First-principles data

HSE06-D3//r2SCAN+rVV10 gives HO2 adsorbed on α-cristobalite SiO2(101) with 4.9 × 10¹⁴ single silanols per cm² (coverage 0.61 per nm², intact) (remark: the same calculation in r2SCAN+rVV10 missed its lab check) an adsorption energy (negative if bound) of -0.71 eV. rev-vdW-DF2//r2SCAN+rVV10 gives InMe3 adsorbed on amorphous HfO2 with 6.7 F per nm² (coverage 0.84 per nm², intact) (remark: not checked against measurements; one small patch, and a learned potential made the glass; the surface is metastable, as it has a lower form) an adsorption energy (negative if bound) of -0.95 eV.